Calculated properties

When Fe2V4O13 (P-1) is calculated with r²SCAN+U, the D_calc is 2.47 g/cm³. When Fe2V4O13 (phase not stated) is measured, the density is 3.12 g/cm³ (crystalline phase). When scheelite-type TlReO4 is calculated with r²SCAN, the D_calc is 6.89 g/cm³ and the cohesion energy is 5.16 eV/atom. Experimentally, TlReO4 (phase not stated) has a density of 6.89 g/cm³.